First-principles data

zinc-blende GaAs (F-43m), N on As's site next to a vacancy of As, net spin 1 μB at charge 0 and 0 μB at charge -1, in a metastable form at charge 0; HSE (remark: one charge is never the lowest (negative U); one vibration describes it poorly; such values missed their lab check); effective phonon energy ħΩ in charge state 0, along the 0/-1 configuration coordinate 10 meV; HR factor, q = -1, starting at the q = 0 geometry 45; effective phonon energy ħΩ in charge state -1, along the 0/-1 configuration coordinate 13 meV